When MnPdF$_{4}$ (Cmmm, no. 65) (magnetic moments reversed on every other (001) plane) is calculated with PBEsol, the density of states within about 0.4 eV of the Fermi energy is 0.688 states/eV per atom, the highest spin magnetic moment among all atomic sites is 3.256 Bohr magnetons and the energy referenced to the solution from a ferromagnetic initial guess is 318.9 meV per Mn atom.
We ran r2SCAN+D3(BJ) on W$_{3}$NbSe$_{2}$Te$_{6}$ (Pm, no. 6) and found that its density of states within about 0.4 eV of the Fermi energy is 0.295 states/eV per atom.
We ran GFN1-xTB (tight binding) on ReMo3S8 (Pmm2, no. 25) (-0.8% (010) biaxial strain) (remark: doubtful: it relaxed to a cell whose proportions differ from the given one's by over 8%) and found that its density of states within about 0.4 eV of the Fermi energy is 0.266 states/eV per atom, its strain energy E$_{s}$ is 1.326 meV/atom and its average in-plane stress (tensile positive) is -1.441 GPa.
We ran PBE on CaTi$_{4}$Se$_{8}$ (R$\bar{3}$m, no. 166) (remark: doubtful) and found that its density of states within about 0.4 eV of the Fermi energy is 0.518 states/eV per atom.
We ran PBE on Ti$_{2}$Al$_{3}$C$_{4}$ (P6$_{3}$/mmc, no. 194) (at the lattice parameters of Zr$_{2}$Al$_{3}$C$_{4}$) and found that its density of states within about 0.4 eV of the Fermi energy is 0.190 states/eV per atom.
We ran r2SCAN+rVV10 on WRu3O8 (P2/m) (+4.5% biaxial strain in the (001) plane, other dimensions held) (remark: doubtful: the average over energy may be far from the value at the Fermi level itself, and can even change the other way) and found that its density of states within about 0.4 eV of the Fermi energy is 0.611 states/eV per atom.
We ran PBE+D3(BJ) on TiPt3SSe7 (P3m1) (+2.4% biaxial strain in the (11-20) plane, other dimensions held) (remark: doubtful) and found that its density of states within about 0.4 eV of the Fermi energy is 0.291 states/eV per atom.
We ran r2SCAN+D3(BJ) on Ru$_{11}$Rh (Amm2, no. 38) (+2.4% biaxial strain in (010), no Poisson relaxation) and found that its density of states within about 0.4 eV of the Fermi energy is 0.863 states/eV per atom, its strain energy E$_{s}$ is 37.97 meV/atom and its average in-plane stress (tensile positive) is 17.68 GPa.
We ran LDA (VWN) on ordered MoSe$_{0.5}$Te$_{1.5}$ (P2$_{1}$/m, no. 11) and found that its density of states within about 0.4 eV of the Fermi energy is 0.358 states/eV per atom.
We ran TPSS on fcc nickel (spin-unpolarized) (remark: doubtful: the average over energy may be far from the value at the Fermi level itself, and can even change the other way) and found that its density of states within about 0.4 eV of the Fermi energy is 2.159 states/eV per atom.
When Sn2S2SeTe (P3m1) (P3m1 order with 40% unlike pairs) is calculated with PBE+D3(BJ), the density of states within about 0.4 eV of the Fermi energy is 0.252 states/eV per atom.
When NbWMo$_{2}$S$_{8}$ (P$\bar{6}$m2, no. 187) (1.5 GPa) is calculated with r2SCAN+rVV10+SOC, the density of states within about 0.4 eV of the Fermi energy is 0.181 states/eV per atom.